Calculated properties

DFT (PBEsol) gives AlZnMn$_{6}$C$_{2}$ (No. 123) a ΔH$_{f}$ of -0.2 eV per atom.